{"formula": "Al(001)/TiSi-ended Ti5Si3(10−11) (Mn5Si3 structure) stack", "xc": "r²SCAN+rVV10", "spacing [Å]": 1.67}
{"formula": "Au(001) on Al2O3(0001) (corundum structure)", "xc": "r²SCAN+rVV10", "spacing [Å]": 2.26}
{"formula": "Ni(111)/LaInO3(001) (orthorhombic perovskite structure) stack", "xc": "r²SCAN+rVV10", "spacing [Å]": 1.63}
{"formula": "Co(0001)/Sr-ended SrZrO3(101) (orthorhombic perovskite structure) stack", "xc": "r²SCAN+rVV10", "spacing [Å]": 2.52}
{"formula": "Pt(111)/Ta2C(01−11) (anti-CdI2 structure) stack", "xc": "r²SCAN+rVV10", "spacing [Å]": 2.09}
{"formula": "Pt(111) on ThO2(110) (fluorite structure)", "xc": "r²SCAN+rVV10", "spacing [Å]": 2.30}
{"formula": "Ru(0001)/Li2O(111) (antifluorite structure) stack", "xc": "r²SCAN+rVV10", "spacing [Å]": 2.66}
{"formula": "V(110)/CaO(110) (rock salt structure) stack", "xc": "r²SCAN+rVV10", "spacing [Å]": 2.16}
{"formula": "RuAl(110)/Pt2Si(112) (ThH2 structure) stack", "xc": "r²SCAN+rVV10", "spacing [Å]": 2.05}
{"formula": "TiAl(101)/In2O3(110) (bixbyite structure) stack", "xc": "r²SCAN+rVV10", "remark": "the interface didn't stay intact", "spacing [Å]": 0.61}
{"formula": "CoAl(110)/ZrO2(110) (polar orthorhombic hafnia structure) stack", "xc": "r²SCAN+rVV10", "spacing [Å]": 1.75}
{"formula": "Ni(111)/TiO2(101) (anatase structure) stack", "xc": "r²SCAN+rVV10", "spacing [Å]": 1.62}
{"formula": "Ir(111) on Ti-ended PbTiO3(100) (tetragonal perovskite structure)", "xc": "r²SCAN+rVV10", "spacing [Å]": 2.10}
{"formula": "Sn(100)/C(110) (diamond structure) stack", "xc": "r²SCAN+rVV10", "spacing [Å]": 1.99}
{"formula": "Al(111) on Pt2Si(112) (ThH2 structure)", "xc": "r²SCAN+rVV10", "spacing [Å]": 2.01}
{"formula": "Rh(001)/ZnO(11−20) (wurtzite structure) stack", "xc": "r²SCAN+rVV10", "spacing [Å]": 1.95}
{"formula": "Pt(001) on Hf-ended SrHfO3(010) (orthorhombic perovskite structure)", "xc": "r²SCAN+rVV10", "spacing [Å]": 2.13}
{"formula": "Tl(0001)/HfO2(101) (tetragonal zirconia structure) stack", "xc": "r²SCAN+rVV10", "spacing [Å]": 2.64}
{"formula": "Mo(110)/HfO2(001) (tetragonal zirconia structure) stack", "xc": "r²SCAN+rVV10", "spacing [Å]": 1.68}
{"formula": "Mo(110)/Si2N2O(110) (sinoite structure) stack", "xc": "r²SCAN+rVV10", "spacing [Å]": 1.92}
{"formula": "Au(111)/AlPO4(10−12) (berlinite structure) stack", "xc": "r²SCAN+rVV10", "spacing [Å]": 2.73}
{"formula": "Pt3Sn(111)/GaPO4(01−12) (berlinite structure) stack", "xc": "r²SCAN+rVV10", "spacing [Å]": 2.19}
{"formula": "Bi(0001)/Zr-ended CaZrO3(010) (orthorhombic perovskite structure) stack", "xc": "r²SCAN+rVV10", "spacing [Å]": 2.74}
{"formula": "Sn(100)/PbF2(111) (fluorite structure) stack", "xc": "r²SCAN+rVV10", "spacing [Å]": 2.46}